Simulation summary

Task: estimate the binary-encounter-Bethe (BEB) theory on G0W0 levels//ωB97X-D3(BJ) result for gaseous GaMe3(OH2) (name: aquatrimethylgallium) (remark: not checked against measurements).
Answer: rate coefficient for ionization by electron impact (Maxwell–Boltzmann distribution, k_BT_e = 2 eV) 4.3e-16 m³/s, rate coefficient for ionization by electron impact (Maxwell–Boltzmann distribution, k_BT_e = 3 eV) 3.4e-15 m³/s, rate coefficient for ionization by electron impact (Maxwell–Boltzmann distribution, k_BT_e = 5 eV) 2.2e-14 m³/s and rate coefficient for ionization by electron impact (Maxwell–Boltzmann distribution, k_BT_e = 10 eV) 1.1e-13 m³/s

Task: estimate the r²SCAN result for an As dangling bond (backed by two Ga and one Al) near the interface of Al2O3 on As-terminated GaAs(001) (1.0 Å into the GaAs from interface 2, the lower As-terminated (001) face of GaAs against Al2O3, total charge 0, reaction: As-H → bare As + H on a nearby anion) (remark: one path at one site in one model; not checked against measurements).
Answer: E_a (forward) 1.82 eV, reverse reaction barrier 0.47 eV and energy of reaction (final minus initial state) 1.35 eV

Q: What does ωB97M-V//ωB97X-D3(BJ) give for gaseous Pd(OH)(dmap) (name: (1-dimethylamino-2-propoxo)(hydroxo)palladium) (remark: not checked against measurements)?
A: The first vertical ionization energy is 7.96 eV, the E(neutral) − E(anion) with both at the neutral equilibrium geometry is 0.84 eV, the adiabatic electron affinity E_ea is 1.57 eV and the anion VDE is 2.06 eV.

Task: estimate the rev-vdW-DF2 with HSE06 band edges result for a Zn-for-Al substitution (Zn_{Al}) in GaAlSb2 (space group P-4m2, no. 115) (atomically ordered alloy, each species in equilibrium with its pure elemental phase) (remark: not checked against measurements).
Answer: defect formation energy at mid-gap 0.31 eV and preferred defect charge q with the electron chemical potential at mid-gap -1 e

Task: estimate the r²SCAN ΔSCF result for a Zn atom (neighbours O at 1.95, 2.01, 2.08, 2.09 and 2.33 Å; nearest metal Zn at 2.83 Å; 3.82 Å from the defect) at interstitial H (charge +1; as a hydroxyl; nearest metals In at 2.6 Å, Zn at 2.7 Å, In at 2.8 Å, In at 2.8 Å and Ga at 2.9 Å) in amorphous In-Ga-Zn-O (In:Ga:Zn = 5:1:6) (remark: not checked against measurements; a learned potential made the glass; without the cell's charged background, about 0.2 eV higher per unit of positive charge).
Answer: Zn 2p XPS binding energy shift vs. the mean over Zn atoms in the defect-free film 0.19 eV

Q: What does r²SCAN give for O substituting for Ge at the (111) coherent twin boundary in Ge (space group Fd-3m, no. 227) (charge state 0)?
A: The net atomic charge of O from Bader analysis, site nearest the fault plane is -1.28 e, the nearest-neighbor distance of O on the site nearest the fault plane is 1.837 Å, the Bader charge of O far from the fault is -1.28 e, the distance between O and its closest neighboring atom, far from the fault is 1.836 Å and the ΔV_rel at a site remote from the fault plane is -12.6 Å³.

Q: What does r²SCAN+rVV10 give for a 4-atom Zn cluster on bare TiC(100) (lowest flat-lying form)?
A: The smallest Zn-Zn separation within the cluster is 2.46 Å, the nearest-neighbor distance to a surface C atom is 2.05 Å, the cluster charge by Bader (QTAIM) partitioning is 0.64 e, the net Hirshfeld spin moment of the cluster is 0.0 μ_B and the binding energy of the cluster to the surface, relative to the free cluster in the same frozen geometry (positive if bound) is 4.69 eV.

Task: estimate the TASK on r²SCAN geometries result for GaAlAs2 (P-4m2) with Te on 1.56% of the As sites (3.4×10²⁰ cm⁻³) (ordered alloy, periodic array of neutral dopants, at the undoped r2SCAN lattice, no spin-orbit coupling) (remark: not checked against measurements; the sampled k-points may miss some valleys).
Answer: E_F − E_C (undoped host with the same number of electrons in jellium) 0.367 eV

Task: estimate the HISS result for a Ga dangling bond with two Sb and one O back-bond near the Al2O3/Ga-terminated GaSb(001) interface (0.2 Å into the GaSb from interface 1, the upper cation-terminated (001) face of GaSb against Al2O3, total charge 0, reaction: Ga• + H2O → Ga-OH + H) (remark: one path at one site in one model; the released atom ends up bonded, not free; more than one step, with one saddle converged; the reactants have a lower arrangement; not checked against measurements).
Answer: E_a (forward) 0.53 eV

Task: estimate the optB88-vdW//rev-vdW-DF2 result for the reaction Rh(CH2CHCHCH2)(Cp)* → Rh(CH2CHCHCH)(Cp)* + H* on Rh(111) precovered with 7.6 CO per nm² (supercell area of 1.57 nm²) (remark: the same calculation in rev-vdW-DF2 missed its lab check on clean surfaces' barriers; an adsorbate's ring lies on the surface, and has nearly left its metal; only an estimate, as no saddle converged).
Answer: reaction barrier measured from the adsorbed reactant 0.93 eV

Task: estimate the HSE result for a Hg-for-Al substitution (Hg_{Al}) in α-Al2O3 (charge +2, spin 1/2, about C1 symmetry, nucleus: O with 3 Al at 1.93 to 2.11 Å and 1 Hg at 2.05 Å, 2.68 Å from the atom with the most spin).
Answer: a_iso(¹⁷O) -8.60 MHz, ¹⁷O dipolar hyperfine coupling T (A∥ = a_iso + 2T) -11.0 MHz, ¹⁷O quadrupole coupling constant -9.58 MHz, asymmetry parameter of the electric-field-gradient (EFG) tensor 0.37, spin density integrated over the atom's Voronoi cell 0.059 electrons and net s-electron spin within the atom's projector augmented-wave sphere 0.002 electrons

Task: estimate the RPBE-D3//r²SCAN+rVV10 result for ZnEt2 adsorbed on GaN(0001), with three F for every four top Ga atoms (coverage 0.95 per nm², reacted: split into ZnC2H5 (on F) and C2H5 (on Ga), 1 Zn-C bond opened) (remark: not checked against measurements; the slab has an unscreened polarization field; other products may be lower).
Answer: reaction energy for chemisorption from the gas, with reaction at the surface (negative = exothermic) -2.71 eV

Task: estimate the ωB97M-V/SMD//B3LYP-D4 result for the Si-H bond of Si(SiH3)2(OH)-H, a cluster model of Si, cleaved in water by HF with H3O⁺ (with 3 extra water molecules treated explicitly, 1 mol L⁻¹ preassembled etchant, via an associative pathway) (remark: this method missed its lab check; the change with temperature is unreliable).
Answer: Gibbs free energy of activation ΔG‡ at 80 °C for the greatest climb from the reactants or any previously reached minimum 76.2 kJ mol⁻¹ and base-10 logarithm of the per-bond Eyring rate in s⁻¹ at 80 °C and a pre-associated etchant concentration of 1 mol L⁻¹ 1.6

Task: estimate the r²SCAN with half a core hole result for an O atom (neighbours Ga at 1.83 Å (which has 4 O), Ga at 2.01 Å (6 O), In at 2.11 Å (5 O)) in amorphous In-Ga-O with In:Ga = 1:1 (defect-free, melt-quenched sample 5, broadened by 1 eV, energy scale aligned to the experimental peak of ZnO) (remark: such values missed their lab check; a learned potential made the glass).
Answer: O K-edge absorption onset at a cross section of 0.25 Mb 531.79 eV, centre of gravity of the oxygen K-edge X-ray absorption spectrum over 528–548 eV 538.98 eV, 1st peak energy in O K-XANES (of 4 peaks) 535.4 eV, photon energy of O K-edge absorption peak 2 of 4 537.4 eV, photon energy at the 3rd of 4 O K-edge absorption maxima 539.9 eV and location of the 4th of 4 maxima in the O K-edge absorption cross-section 542.1 eV

Task: estimate the LAK on r²SCAN geometries result for an O atom (bonded to 4 In; 2.83 Å from the defect) at an O vacancy (charge +2; the missing O was bonded to 3 In and 1 Ga; nearest metals In at 2.2 Å, Ga at 2.2 Å, In at 2.3 Å, In at 2.5 Å and In at 3.3 Å) in amorphous In-Ga-O with In:Ga = 3:1 (remark: such values missed their lab check; a learned potential made the glass; the structure isn't a minimum in HSE06).
Answer: oxygen-17 quadrupolar coupling C_Q 2.05 MHz

Q: What does PBEsol ΔSCF on r²SCAN+rVV10 geometries give for a surface Si atom (bonded to 3 C, and to Cl of the adsorbate; 0.2 Å below the adsorbate-free surface's top heavy atom; one of 2 alike) beside reacted BCl3 (split into BCl2 (on C and Si) and Cl (on Si)) on non-passivated (11-20) surface of 4H-SiC (surface coverage 0.93 nm⁻²) (remark: its lab check passed, but had no case like this; other products may be lower)?
A: The E_B(Si 2p3/2) (adsorbate-free surface E_vac = 0, calibrated to one experimental line) is 105.83 eV and the Si 2p3/2 relative binding energy (substrate line set to zero) is 0.26 eV.